Compound  Case  Theory  Remark  Result
C2H2 adsorbed on Al/Co-terminated CoAl(110) precovered with 4.4 AlCl per nm²  0.91 nm² cell  RPBE//rev-vdW-DF2  the same calculation in rev-vdW-DF2 missed its lab check on clean surfaces  ΔE<sub>ads</sub> (negative for stable adsorption) -2.21 eV; change in E<sub>ads</sub> with respect to the pristine surface (positive = less strongly bound) 0.10 eV
atomic I adsorbed on Al-terminated Al3Ta(110) precovered with 17.2 Al per nm²  1.4 nm² cell  r²SCAN+rVV10//rev-vdW-DF2  the same calculation in rev-vdW-DF2 missed its lab check on clean surfaces  ΔE<sub>ads</sub> (negative for stable adsorption) -2.80 eV; change in E<sub>ads</sub> with respect to the pristine surface (positive = less strongly bound) 0.11 eV
Ir(CH<sub>2</sub>CHCH<sub>2</sub>)<sub>3</sub> adsorbed on the Ir(111) surface precovered with 7.4 × 10^14 O atoms/cm²  surface cell area 1.61 nm²  RPBE//rev-vdW-DF2  the same calculation in rev-vdW-DF2 missed its lab check on clean surfaces  ΔE<sub>ads</sub> (negative for stable adsorption) 0.27 eV
H<sub>2</sub> adsorbate on a hydroxylated monoclinic HfO<sub>2</sub>(001) surface with a bridging OH coverage of 7.6 per nm²  intact molecule, surface coverage 0.95 nm^-2  r²SCAN+rVV10  not checked against measurements  binding energy to the surface (negative if bound) -0.13 eV
Si<sub>2</sub>H<sub>6</sub> on the fluorinated β-Ga<sub>2</sub>O<sub>3</sub>(010) surface carrying 2.9 terminal and 8.7 bridging F atoms per nm²  intact molecule, surface coverage 0.73 nm^-2  RPBE-D3//r²SCAN+rVV10  not checked against measurements; the surface is metastable, as it has a lower form; at best metastable, as a reacted form is lower in r2SCAN+rVV10  binding energy to the surface (negative if bound) -0.62 eV
MoCl4 adsorbed on Mo(321) precovered with 16.2 B per nm²  1.11 nm² cell  RPBE//rev-vdW-DF2  the same calculation in rev-vdW-DF2 missed its lab check on clean surfaces; a pose with a barely broken bond is lower; an adsorbed state may be short-lived; it may split as it lands; the search may have missed a lower arrangement of the layer  ΔE<sub>ads</sub> (negative for stable adsorption) -1.64 eV; change in E<sub>ads</sub> with respect to the pristine surface (positive = less strongly bound) 2.22 eV
ZnEt2 adsorbed on GaN(0001), with H on three in four of the top Ga atoms  intact molecule, surface coverage 0.95 nm^-2  rev-vdW-DF2//r²SCAN+rVV10  not checked against measurements; partly dissociated, with a bond stretched by over 18%; the slab has an unscreened polarization field; at best metastable, as a reacted form is lower in r2SCAN+rVV10; a bond of the surface opens  binding energy to the surface (negative if bound) -1.07 eV
Mo(CO)₆ adsorbed on bare Ti-terminated TiN(111)  1.08 intact molecules per nm²  vdW-DF2  the same calculation in r2SCAN+rVV10 missed its lab check  binding energy to the surface (negative if bound) -7.17 eV
RuCp2 adsorbed on Al/Ru-terminated RuAl(110)  -  optB88-vdW//rev-vdW-DF2  the same calculation in rev-vdW-DF2 missed its lab check  ΔE<sub>ads</sub> (negative for stable adsorption) -0.86 eV; formation energy relative to Ru(s), CH<sub>4</sub>(g) and H<sub>2</sub>(g) 11.09 eV
HNMe2 adsorbed on AlN(10-10), with one F on each top Al and one H on each top N  intact molecule, surface coverage 1.08 nm^-2  rev-vdW-DF2//r²SCAN+rVV10  not checked against measurements  binding energy to the surface (negative if bound) -0.79 eV
SiI<sub>2</sub> adsorbate on Si-terminated Mo<sub>3</sub>Si(110) bearing 5.9 O atoms nm⁻²  surface cell area 1.35 nm²  r²SCAN+rVV10//rev-vdW-DF2  the same calculation in rev-vdW-DF2 missed its lab check on clean surfaces; the layer rearranges into a higher form than its reference, and a lower one may exist; an adsorbed state may be short-lived  ΔE<sub>ads</sub> (negative for stable adsorption) -2.61 eV; change in E<sub>ads</sub> with respect to the pristine surface (positive = less strongly bound) 0.46 eV
Si2H6 adsorbed on Si-terminated tetragonal MoSi2(112) precovered with 4.8 Cl per nm²  1.24 nm² cell  rev-vdW-DF2  this method missed its lab check on clean surfaces  ΔE<sub>ads</sub> (negative for stable adsorption) -0.32 eV; change in E<sub>ads</sub> with respect to the pristine surface (positive = less strongly bound) 0.06 eV
cyclo[CH(SiH<sub>3</sub>)CHCHCHCH] on the mixed Ni/Si-terminated (010) surface of NiSi (b < a < c setting)  -  RPBE//rev-vdW-DF2  the same calculation in rev-vdW-DF2 missed its lab check  ΔE<sub>ads</sub> (negative for stable adsorption) -1.03 eV; formation energy E<sub>f</sub> with respect to gaseous SiH<sub>4</sub>, CH<sub>4</sub> and H<sub>2</sub> 5.64 eV
O<sub>3</sub>/InAs(110), clean surface  intact molecule, surface coverage 0.64 nm^-2  RPBE-D3//r²SCAN+rVV10  the same calculation in r2SCAN+rVV10 missed its lab check; at best metastable, as a reacted form is lower in r2SCAN+rVV10; a bond of the surface opens  binding energy to the surface (negative if bound) -1.79 eV
atomic I adsorbed on Rh(111) precovered with 1.9 (Cp) per nm²  1.57 nm² cell  optB88-vdW//rev-vdW-DF2  the same calculation in rev-vdW-DF2 missed its lab check on clean surfaces  ΔE<sub>ads</sub> (negative for stable adsorption) -3.28 eV
CH3 adsorbed on Al-terminated Al3Ti(110) precovered with 6.4 I per nm²  1.4 nm² cell  RPBE//rev-vdW-DF2  the same calculation in rev-vdW-DF2 missed its lab check on clean surfaces; an adsorbed state may be short-lived; the layer has a lower arrangement that the search missed  ΔE<sub>ads</sub> (negative for stable adsorption) -0.48 eV